formula	symmetry	case	theory	remark	result
Pb₄S₂SeTe	P-1, triclinic	point defect Liᵢ⁰, supercell size: 32 atoms, reference: pure elements	r²SCAN-L	doubtful: it includes the strain energy of another functional's geometry	energy of formation -0.27 eV
O₃SrTc	Imma, orthorhombic	point defect V_O⁰ (5-fold site), supercell size: 30 atoms, reference: pure elements	PBEsol	-	energy of formation 3.87 eV
YAu4Zn3	R-3m	Zr substituting for Y, 1 in 4	HSE06	-	substitution energy E_sub 1.10 eV
UO3	P212121	(100) surface, 7.8 Å film	PBEsol	-	surface formation energy 0.65 J/m²
Co₂CuF₈Sr	Cmmm, orthorhombic	(010) face, 3.6 Å thick layer	r²SCAN	-	largest on-site spin moment 2.809 μ_B
TiPdAu2	Pmmn	-	HSE06	doubtful: it includes the strain energy of another functional's geometry	formation enthalpy -0.49 eV per atom
CdMgO₆Zn₄	Pm, monoclinic	-	r²SCAN	-	a 5.668 Å; unit-cell parameter b 3.270 Å; lattice parameter c 8.068 Å
Cd₃HgMgO₅	Cm, monoclinic	-	PBEsol	-	volume per atom 12.7 A^3/atom
Cu₂Hf₃Ru	P4/mmm, tetragonal	point defect V_Hf⁰ (next to 8 Cu), supercell size: 24 atoms, reference: pure elements	PET-OMAD-S (machine-learned potential)	-	energy of formation 2.19 eV
AlB₂FeMn	C2/m, monoclinic	-	r²SCAN	-	volume per atom 9.1 A^3/atom
Cu₃Pd₄Pt	Pmma, orthorhombic	point defect V_Pt⁰, 32-atom simulation cell	PBEsol	-	density of electronic states g(E) within roughly 0.4 eV on either side of the Fermi level 0.999 states/eV per atom
MgS	P42/mnm	(001) surface, 10.2 Å film	HSE12	-	theoretical smallest direct gap 4.529 eV
Ca₃NTe	Pm-3m, cubic	point defect V_Ca⁰, supercell size: 40 atoms, reference: pure elements	AM05	doubtful: it includes the strain energy of another functional's geometry	energy of formation 0.25 eV
Sn2Ge4SeTe5	P3m1	Sb substituting for Sn (3-fold site), 1 in 6	PBEsol	-	substitution energy E_sub 0.92 eV
CoPdPt₂	R-3m, rhombohedral	(11-20) face, 8.1 Å thick layer	PBEsol	-	magnetic moment per atom 0.76 μ_B/atom
Si₄Sn	Imm2, orthorhombic	point defect In_Sn, site fraction 1/10	HSE06	-	substitution energy E_sub 0.66 eV